1. platinum dioxide, two-dimensional (2D) nanosheet, two layers, parallel, O over a deeper O: vdW-DF-C09 calculated Eg (direct) 2.008 eV